Computed values

At the PET-OMat-S (machine-learned potential) level, Li2TaNbS6 (R3) (-1% biaxial strain in the (0001) plane) shows an E_strained − E_unstrained of 1.159 meV atom⁻¹ and a mean in-plane normal stress in the tension-positive convention of -0.935 GPa. According to PET-OMAD-S (machine-learned potential), V2Nb2CN3 (Cm) (-3% uniaxial strain along [001], other dimensions held) has an E_strained − E_unstrained of 13.60 meV atom⁻¹ and a σ_uniaxial (tensile > 0) of -15.43 GPa.